Computed values

titanium orthosilicate (P6̄m2, #187), under uniaxial strain of +3% in the [11̄00] direction; HSEsol; calculated band gap: 5.65 eV